With vdW-DF3-opt1, we obtain for a (11-20)-oriented surface of kotulskite (PdTe) (No. 194) (film 6.2 angstroms in thickness) a surface energy of 0.7 J m⁻².

With r2SCAN meta-GGA, we obtain for Zr4Ir4Si3Ge (Pm) a density of electronic states g(E) within roughly 0.4 eV on either side of the Fermi level of 0.508 states/eV per atom, a Voigt–Reuss–Hill shear modulus of 113.8 GPa, a Hill-averaged Young's modulus of 289.2 GPa, a mixing enthalpy with respect to Pnma ZrIrGe and Pnma ZrIrSi of -2.166 meV per atom, a Poisson's ratio (Hill) of 0.270 and an isotropic aggregate V_P of 5.731 km s⁻¹.

With HISS, we obtain for a (111) film of YbPb3 (about 8 Å thick) a computed bandgap of 0.0 eV.

With DFT-LDA, we obtain for a neutral Ga monovacancy (V_Ga) (next to 4 As) in Ga3Al4PAs6 (No. 8) (calculated in a cell of 28 atoms) a computed largest energy gap near the Fermi level of 1.153 eV and a computed energy gap between occupied and unoccupied states of 0.000 eV.

With HSE06 hybrid DFT, we obtain for a neutral Y self-interstitial (Y_i) in YCu6O8Cl (No. 225) (calculated in a cell of 32 atoms) a density of electronic states g(E) within roughly 0.4 eV on either side of the Fermi level of 0.265 states/eV per atom.

Calculations on a thin (0001)-oriented layer of CaAu3Zn3 (around 10 Å in thickness, indices relative to the ordered structure's axes, outermost Ca exchanged for Sr) with HSE06 hybrid DFT yield a density of electronic states g(E) within roughly 0.2 eV on either side of the Fermi level of 0.296 states/eV per atom.

With r2SCAN+D3(BJ), we obtain for a neutral Ge monovacancy (V_Ge) in Y4Pd3Ge (No. 25) (32-atom supercell, referenced to the pure elements) a defect formation energy of 2.3 eV.

With r2SCAN meta-GGA, we obtain for the (110) TaWSi4 surface (No. 123) (film 4.6 angstroms in thickness) an electron work function of 4.4 eV.